First-principles data

With DFT-r2SCAN, we obtain for L12 Mn₃Ge a magnetic moment of 0.00 μB per atom. Experimentally, Mn3Ge (D0_22, I4/mmm) has a saturation moment per atom of 0.23 μB (298 K, composition Mn3.4Ge). With r²SCAN+rVV10, we obtain for ZrSnS₃ (No. 62) a bulk modulus of 33 GPa. Calculations on Ba₉W₇O₂₇ (No. 166) with DFT-r2SCAN yield a bulk modulus of 132 GPa. With DFT-HSE06, we obtain for LaTe₂ (No. 12) a calculated least direct gap of 1.24 eV and a calculated band gap with spin-orbit coupling of 0.71 eV. With DFT-r2SCAN, we obtain for Hf₂₆Ru₂₇Cu (No. 221) (non-spin-polarized) a calculated band gap of 0.00 eV. Calculations on Na₂MgI₂Br₂ (No. 65) with DFT-HSE06 yield a calculated least direct gap of 4.76 eV and a calculated band gap with spin-orbit coupling of 4.55 eV. With HSEsol, we obtain for Ca₂OS (No. 166) a magnetic moment of 0.00 μB per atom. With DFT-r2SCAN, we obtain for a ThGeO₄(100) slab (No. 14) a surface energy of 0.80 J/m². Calculations on a Ca₃MgO(210) slab (No. 221) with DFT-r2SCAN yield a work function of 2.93 eV. Calculations on LuCoAl (No. 62) with DFT-PBEsol yield a formation energy of -0.46 eV per atom. With r²SCAN+rVV10, we obtain for SrAl₂Si₄S₁₂ (No. 124) a calculated band gap of 3.35 eV. Calculations on Li6Cd2ZnSi3Se12 (I-4) with r²SCAN+rVV10 yield a shear modulus of 16 GPa and a Young's modulus of 43 GPa. Calculations on a LiHf₂Ti₄C₃S₆(001) slab (No. 12) with DFT-r2SCAN yield a work function of 4.50 eV. With r²SCAN+rVV10, we obtain for an AcBr₃(112̄0) slab (No. 176) a surface energy of 0.29 J/m². With DFT-r2SCAN, we obtain for Fe₂GaTe (No. 189) a volume of 20.6 Å³ per atom. With DFT-r2SCAN, we obtain for a Hᵢ center in Ta₃Ru (No. 129) a binding energy of one added H atom of 0.03 eV, a volume that one added H atom takes up of 3.7 Å³ and a change of the cell's net moment with one H atom added of 0.00 μB.